DFT-r2SCAN run on WAlSe4 (Cmmm) finished: N(E) within ~0.2 eV of E_F = 0.650 states/eV per atom